bare Pt(111) slab, reaction MoCl5 → MoCl4* + Cl* at a full inhibitor layer of acetic acid (bound by AcOH → C2H3O2* + ½ H2; 7.2 per nm²), in-plane cell area 1.67 nm², pressure of the gas 10 Pa by transition-state theory on rev-vdW-DF2//r²SCAN+rVV10 (remark: not checked against measurements; a surface atom is drawn up, over an unknown barrier; an inhibitor lifts off the surface, over an unknown barrier; an unconfirmed saddle; each molecule is taken to wait as the bound ion; includes a rearrangement of the surface; the adsorbed precursor is ionized, so this holds only at about one per cell; the inhibitors move aside, over an unknown barrier; the product can fall back, so it assumes a further step that takes 1 s; with estimated vibrations) → log10 of the net rate per site in s⁻¹, ignoring competing reactions (250 °C) -16.1, log10 of the net rate per site in s⁻¹, ignoring competing reactions (400 °C) -15.6, log10 of the net rate per site in s⁻¹, ignoring competing reactions (550 °C) -15.2
reaction AlF3(thf)(g) + e⁻ → AlF3⁻(g) + THF(g), thf: tetrahydrofuran by B2GP-PLYP-D3(BJ)//ωB97X-D3(BJ) (remark: not checked against measurements) → thermochemical threshold energy at 0 K 0.78 eV
polar orthorhombic (Pca21) HfO2 with Cd on 6.25% of the cation sites and compensating vacancies on 3.12% of the O sites, no applied stress, Hf30Cd2O62 quasirandom supercell (one configuration), homogeneous reversal via polar-spacer layer interchange by r2SCAN meta-GGA (remark: not checked against measurements) → switching barrier 72.7 meV per formula unit, energy of the reversed state relative to the start, with the dopants left in place 39.0 meV per formula unit, spontaneous polarization (half the charge switched along c) 47.0 μC/cm²
benzotriazole adsorbed on bare α-Al2O3(0001), intact molecule, surface coverage 0.73 nm^-2 by r²SCAN+rVV10 → deformation energy of the surface 0.64 eV, deformation energy of the adsorbate 0.19 eV, interaction energy of the deformed adsorbate and surface -2.89 eV, nonlocal dispersion term of the adsorption energy -0.28 eV
Pca2_1 Hf0.5Zr0.5O2 (001) slab in vacuum (6 cation layers), c-axis polarization, alternating hafnium and zirconium planes, uptake of 3 H2O per face, negative face gaining 1 H⁺ from the positive face, both per 26 Å² cell by r²SCAN+rVV10 (remark: not checked against measurements) → spacing between cation layers 1 and 2 (counted from the polarization's positive face) 2.523 Å, spacing between cation layers 2 and 3 (counted from the polarization's positive face) 2.517 Å, spacing between cation layers 3 and 4 (counted from the polarization's positive face) 2.525 Å, spacing between cation layers 4 and 5 (counted from the polarization's positive face) 2.532 Å, spacing between cation layers 5 and 6 (counted from the polarization's positive face) 2.510 Å
germanium, C-vacancy complex, total magnetic moment 1 μB for q = -1 and 2 μB for q = -2 by DD-r²SCAN (remark: the spin is unsure; depends on the cell's size) → transition level above valence band (-1/-2) 0.37 eV, transition level below conduction band (-1/-2) 0.34 eV
Na5Sn2 [R-3m], r2SCAN-relaxed structure by r²SCAN + Boltzmann transport with a constant mean free path (remark: this method missed its lab check) → apparent carrier density from the size of the mean Hall coefficient at 295 K 0.845 ×10²² cm⁻³, Hall mobility at 295 K per nm of mean free path 2.09 cm²/(V s)
m-hafnium(IV) oxide, threefold-coordinated O site by r2SCAN meta-GGA → on-site force constant of O (softest direction) 5.1 eV/Å², on-site force constant of O (intermediate direction) 15.2 eV/Å², on-site force constant of O (stiffest direction) 26.8 eV/Å²
amorphous In2O3, O atom (neighbours In at 2.07 Å (which has 5 O), In at 2.23 Å (5 O), In at 2.23 Å (5 O), In at 2.45 Å (6 O); 2.59 Å from the defect) at interstitial H (charge -1; as H on metal; nearest metals In at 1.8 Å, In at 1.9 Å, In at 2.8 Å, In at 2.9 Å and In at 3.5 Å) by r²SCAN ΔSCF (remark: not checked against measurements; a learned potential made the glass; usually not the lowest form at this charge; without the cell's charged background, about 0.2 eV higher per unit of positive charge) → core-level O 1s binding-energy shift (relative to its element's mean in the defect-free film) -0.37 eV
the gas-phase reaction Mn(MeCp)(CO)3 + NH3 → Mn(NH2)(CO)3 + MeCpH by transition-state theory on PBE0-D3(BJ) (remark: not checked against measurements; the saddle lies below the separated products; the barrier from the reactants' complex may be much higher) → log10 of the rate per molecule in s⁻¹ under 100 Pa of the co-reactant (200 °C) -21.5, log10 of the rate per molecule in s⁻¹ under 100 Pa of the co-reactant (300 °C) -17.3, log10 of the rate per molecule in s⁻¹ under 100 Pa of the co-reactant (400 °C) -14.3
Si0.5Ge0.5(100)-(2×1) with the dangling bond of each dimer atom saturated by one Cl, reaction Cl* + SiH3Me → H* + SiH2MeCl (SiH3Me = methylsilane), in-plane cell area 1.22 nm², pressure of the gas 10 Pa by transition-state theory on ωB97M-V//r²SCAN+rVV10 (remark: r2SCAN+rVV10 missed its lab check on sticking probabilities; one random arrangement of the alloy) → log10 of the net rate per site in s⁻¹, ignoring competing reactions (150 °C) -11.8, log10 of the net rate per site in s⁻¹, ignoring competing reactions (250 °C) -9.4, log10 of the net rate per site in s⁻¹, ignoring competing reactions (350 °C) -7.7, log10 of the net rate per site in s⁻¹, ignoring competing reactions (450 °C) -6.5
intermediate in the gas-phase formation of AlHCl2 and AlH2Cl from AlCl3 and AlH3 via ligand exchange, singlet, both breaking and forming bonds present by PBE0-D3(BJ)//ωB97X-D3(BJ) (remark: not checked against measurements) → enthalpy at 298 K relative to the separated reactants -143.0 kJ/mol
intermediate in the aqueous cleavage of the Si-O bond of Si(OH)3-OZr(OH)3 (a cluster model of a silicate of Zr) by water, 3 further explicit waters, in pure water, associative path; at this point: adduct by ωB97M-V/SMD//B3LYP-D4 → Si-O Wiberg bond order (bond to the leaving group) 0.43, intrinsic atomic orbital charge on the central Si 1.87 e, intrinsic atomic orbital charge on the leaving O -0.83 e
non-crystalline Ti36Al54C10, generated by melt quenching by r²SCAN on PBEsol geometries (remark: some light atoms bonded to each other; a learned potential made the glass) → rough share of the projected density of states at the Fermi level (on Ti) 89 %, rough share of the projected density of states at the Fermi level (on Al) 9 %, rough share of the projected density of states at the Fermi level (on C) 2 %
ZrSi [Cmcm], jump of one host Zr atom into a neighboring Zr vacancy, 3.38 Å jump with fractional vector -0.5, -0.21, -0.5 by r2SCAN meta-GGA (remark: not checked against measurements) → energy barrier 3.32 eV
wurtzite Al0.67Sc0.33N with Ga on 16.7% of the cation sites, (0001) film at +2% biaxial strain, one quasi-random Al24Sc16Ga8N48 cell, single domain by DFT-LDA (remark: the same calculation in r2SCAN+rVV10 missed its lab check) → piezoelectric constant d33,f of a clamped film (along its normal) 21.93 pm/V